Within HSE06, a Si atom (bonded to 4 O at 1.59 to 1.81 Å; 3.5 Å from the defect's centre; 1.8 Å into the amorphous SiO2 from the interface) at an O vacancy with added 2 H (charge +4; 0.5 Å into the amorphous SiO2 from the interface) in a stack of monoclinic HfO2(001) on amorphous SiO2 (remark: one small model of the interface; atoms move off their sites; the passivant doesn't stay bonded at the defect) is found to have an IAO-derived net atomic charge q(Si) in the ground state of 1.78 e. the gas-phase ion-pair formation e⁻ + SiF2(NMe2) → SiF2⁻ + NMe2⁺ (rearranged) + e⁻ was studied in CCSD(T)//ωB97X-D3(BJ) (remark: not checked against measurements), where its thermochemical reaction threshold ΔE(0 K) equals 7.54 eV. Interstitial H in ZrSiO4 [I41/amd] (net spin 1 μB at charge 0 and 0 μB at charge -1, in a metastable form at charge 0) was studied in HISS (remark: one charge is never the lowest (negative U); such values missed their lab check), where its relaxation energy in charge state 0, from the equilibrium geometry of charge state -1 equals 2.23 eV and its relaxation energy in charge state -1, from the equilibrium geometry of charge state 0 equals 2.77 eV. the aqueous-phase oxidation of the germanium–silicon bond in Ge(SiH₃)₂(OH)-SiH₃ (a model cluster for SiGe) using H₂O₂ as the oxidant along with HF (3 further explicit waters, etchant at 1 mol/L, its parts already together, multistep oxidation) was studied in r2SCAN-D4/SMD//B3LYP-D4 (remark: this method missed its lab check), where its Gibbs energy change ΔG for forming the prereaction complex from the separated reactants at 25 °C equals 12.3 kJ/mol, its activation free energy from the separated reactants to the first transition state (Si–F bond formation) at 25 °C equals 66.3 kJ/mol, its free energy at 25 °C of the 1st intermediate, before bond scission, taking the separated reactants as zero equals 40.5 kJ/mol, its Gibbs free energy change ΔG on going from the separated reactants to the second TS (Ge–Si scission) at 25 °C equals 61.1 kJ/mol, its relative Gibbs free energy of intermediate 2 at 25 °C (bond broken and not replaced, separated reactants = 0) equals 33.1 kJ/mol and its Gibbs energy of the third transition state relative to the separated reactants (Ge-O forms, O-O breaks and 3 H transfers, 25 °C) equals 48.2 kJ/mol. Within r²SCAN, a Si dangling bond (backed by two Si and one O) near the interface of SiO2 on Si(001) under 1.5% biaxial tension (0.7 Å into the Si from interface 2, total charge 0, reaction: Si• + H2 → Si-H + H) (remark: one path at one site in one model; the same calculation in HSE06 missed its lab check) is found to have a reaction energy ΔEr with non-interacting reactants and non-interacting products of 1.27 eV. Within PBEsol, KNbO₃ in its perovskite form ((111) film at -2% biaxial strain, space group R3m) (remark: not checked against measurements) is found to have a strain energy relative to the unstrained cell of 44.4 meV per formula unit and an average in-plane stress (tensile positive) of -6.0 GPa. W on In's site in InGaZnO4 [P2/m] (Ga and Zn ordered in rows, charge +1, spin 1, on the In site with 6 O at a mean 2.19 Å, about C2h symmetry, nucleus: In with 6 O at 2.14 to 2.24 Å, 3.33 Å from the atom with the most spin, mean of 4 alike) was studied in HSE06 (remark: sensitive to the k-mesh; the isotropic part lacks core polarization), where its isotropic part of the ¹¹⁵In hyperfine interaction equals 234 MHz and its axial hyperfine parameter b for indium-115 (with A∥ = a + 2b) equals 2.64 MHz. An O atom (bonded to 2 In and 1 Ga; 2.83 Å from the defect) at interstitial H (charge -1; as H on metal; nearest metals Ga at 1.6 Å, Ga at 2.0 Å, Ga at 2.9 Å, Ga at 3.0 Å and In at 3.1 Å) in a-InGaO (In:Ga = 1:2) was studied in LAK on r2SCAN geometries (remark: such values missed their lab check; a learned potential made the glass; usually not the lowest form at this charge), where its ¹⁷O quadrupolar coupling constant C_Q equals 4.89 MHz. Within rev-vdW-DF2, the transition state for diffusion of B into the Ni/Si-terminated NiSi(010) surface (axes b < a < c, 1.7 B atoms/nm², between its most stable site up to 2.15 Å deep and that 2.15 to 4.3 Å deep) (remark: the saddle leads to a state with a displaced host atom) is found to have a frozen-host vibration frequency of the boron atom for the softer of its two modes transverse to the path of 484 cm⁻¹ and a higher frequency of the two B modes orthogonal to the reaction coordinate in a rigid host of 555 cm⁻¹. Within RPBE//r2SCAN+rVV10, the reaction Al(CH3)2* → AlCH3* + CH3* (decomposition of an adsorbed fragment; the group's CH3 moves to a surface Si atom that is three or more bonds from its site, and its Al atom bonds to a surface Si atom that is two bonds from its site) at the two atoms of one dimer (Si-Al(CH3)2 and Si-CH3) on otherwise clean pseudomorphic Si₀.₅Ge₀.₅(001)-2×1 on Si (−2.0% in-plane strain) (2.36 nm² cell) (remark: r2SCAN+rVV10 missed its lab check on barriers; a state with two lone dangling bonds may have a lower, spin-polarized form; one random arrangement of the alloy; the surface rearranged as it relaxed) is found to have an Ea from the start of the path of 0.61 eV and a reverse activation energy of 1.05 eV. Within r2SCAN-D4/SMD//B3LYP-D4 with 12 explicit outer waters, the reaction [Hf(C₆H₄O₂)(H₂O)₆]²⁺ ⇌ [Hf(C₆H₄O₂)(OH)(H₂O)₄]⁺ + H₂O + H⁺ in aqueous solution (ligand, in any protonation state: catecholate) (remark: the same calculation in ωB97M-V/SMD missed its lab check; the method's mean absolute error on like measurements is 2.6 log units) is found to have a pKa value at 25 °C of 0.5. Within DD-r2SCAN, a Mg(Ti) center in tetragonal SrTiO₃ (net spin 0 μB at charge 0 and 1 μB at charge -1, in a metastable form at charge -1) (remark: one charge is never the lowest (negative U); one vibration describes it poorly; depends on the cell's size; may include a distortion of the host itself; such barriers missed their lab check, and real ones can be far lower) is found to have a classical hole capture barrier at charge -1 from the configuration coordinate diagram of 0.68 eV. An O atom (bonded to 4 Zn at 1.97 to 2.09 Å) in a-GaZnO (Ga:Zn = 1:5) (defect-free, quenched sample 3) was studied in r2SCAN with semicore states (remark: such values missed their lab check; a learned potential made the glass), where its ¹⁷O quadrupolar coupling constant C_Q equals 2.35 MHz. the reaction HCl* → Cl* + H* on Si-terminated NbSi₂(10-12) precovered with 13.7 O per nm² (1.53 nm² cell) was studied in harmonic transition-state theory on optB88-vdW//rev-vdW-DF2 (remark: the same calculation in rev-vdW-DF2 missed its lab check on clean surfaces' barriers; the surface itself rearranges; the layer rearranges into a lower form than its reference; the layer has a lower arrangement that the search missed; counts from the reactant's rearranged layer; the top may be too high, as its layer is in a higher form than the reactant's; may include a further rebuilding of the surface; a lower path, on which other bonds change too, may exist; no saddle, as the path falls straight to the products), where its log10 of the site-normalized backward rate constant in s⁻¹ at unit coverages, 300 °C equals -6.2. Within r2SCAN molecular dynamics, a recoiling Mo atom in MoS2 (2H polytype, bonded to 6 S, 150-atom cell at 0 K, at r2SCAN+rVV10's lattice, kicked along [0.69 0.31 -1 -0.51], 31° from pointing at a bonded neighbour, on a line that passes 1.2 Å from the S atom 2.1 Å ahead) is found to have a maximum PKA displacement at a recoil energy of 24.8 eV of 4.41 Å. Within HSE06, V(O)–C(O) in monoclinic HfO₂ (on the O site with 4 Hf neighbours at a mean 2.20 Å and the O site with 4 Hf neighbours at a mean 2.20 Å, net spin 1 μB at charge -1 and 0 μB at charge -2, in a metastable form at charge -1) is found to have a ΔQ (-1/-2) of 2.77 amu^½ Å and a max. atomic displacement, -1/-2 of 0.10 Å. Within HSE06, Be on Cd's site in zinc-blende CdTe [F-43m] (with the pure elements as reservoirs) (remark: not checked against measurements) is found to have a ΔHf (EF = E_VBM + Eg/2) of 0.43 eV, a preferred defect charge q with the electron chemical potential at mid-gap of 0.00 e and a formation energy at the VBM for charge state 0 of 0.43 eV. Within rev-vdW-DF2, OH adsorbed on Co(0001), with a full layer of H in fcc hollows (coverage 1.19 per nm², reacted: OH2 (with H from the surface, unbound)) (remark: not checked against measurements; other products may be lower) is found to have an E_ads for reactive adsorption from the gas phase (negative if exothermic) of -2.85 eV. gaseous ScH(NMe2) (name: (dimethylamido)hydridoscandium) was studied in ωB97M-V//ωB97X-D3(BJ) (remark: not checked against measurements), where its adiabatic electron affinity (AEA) equals 0.60 eV. Within PBEsol on r2SCAN geometries, cobalt interstitial in amorphous SrTiO₃ (charge +3, Fermi level at mid-gap, mean over cells' lowest sites) (remark: not checked against measurements; a learned potential made the glass) is found to have a solution energy with respect to elemental bulk Co of 1.57 eV and an E_sol (ref. free Co atom) of -4.25 eV. Within r²SCAN, a Ga atom (bonded to 5 O; 3.63 Å from the defect) at an O vacancy holding one H (charge -1; as H on metal; the missing O was bonded to 1 In and 2 Ga; nearest metals In at 1.8 Å, Ga at 1.8 Å, Ga at 2.4 Å, Ga at 3.2 Å and Ga at 3.3 Å) in a-InGaZnO (In:Ga:Zn = 1:4:1) (remark: such values missed their lab check; a learned potential made the glass; metals trap two of the electrons, and in HSE06 such forms are almost never as stable as charge +1) is found to have a ⁷¹Ga QCC (C_Q) of -16.1 MHz and an EFG asymmetry parameter η of 0.25. the reaction Si2H6* → SiH3SiH2* + H* on Ir(111) precovered with 2.5 Me-amd per nm² (1.61 nm² cell, Me-amd: N,N'-dimethylacetamidinate) was studied in rev-vdW-DF2 (remark: this method missed its lab check on clean surfaces' barriers; a bond is so stretched that an adsorbate may be little more than its pieces; the saddle is mainly another motion than the bond's breaking; further bonds break past the saddle), where its ETS − E(separately adsorbed products) equals 2.41 eV. A Si atom (in F2Si; bonded to 2 F, and to C and Si of the surface) of reacted SiF2 (turned into CH3F2Si (with CH3 from the slab, on Si)) on α-cristobalite SiO2(101) with 2.4 OSiMe3 and 2.4 OH per nm² (coverage 0.61 per nm²) was studied in HSE06 ΔSCF on r2SCAN+rVV10 geometries (remark: its lab check passed, but had no case like this; one of several forms of this termination; other products may be lower), where its Si 2p3/2 BE (vs. E_vac of the adsorbate-free surface, one-point calibration to experiment) equals 107.05 eV and its silicon 2p3/2 core-electron binding energy shift (ΔCEBE) from the same level in the substrate equals -0.82 eV. Within r2SCAN+rVV10 on r2SCAN geometries, (100) cleavage through a layer of substitutional Rh on Cu sites in Cu [Fm-3m] (3.92 Rh per nm² or 1 per 4 primitive cells of the plane, neutral cell, cut between atomic planes 1.79 Å apart) (remark: the same calculation in r2SCAN missed its lab check) is found to have a change in relaxed work of separation per Rh atom (bulk-to-surface segregation energy, negative if embrittling) of 0.38 eV and a relative change in relaxed cleavage energy compared with the pristine crystal of 5.9 %.